Calculated properties

Ir<sub>3</sub>HfSc<sub>2</sub> (P4/mmm, tetragonal) was studied in vdW-DF3-opt2, where its density of states within about 0.2 eV of the Fermi level equals 0.390 states/eV per atom.